{"formula": "monoclinic CuAu6Sn", "sg": "C2/m", "xc": "r²SCAN", "electrons per atom (filled shells, Sn 5p)": 2.9, "band centre from the Fermi level (filled shells, Sn 5p) [eV]": -4.15}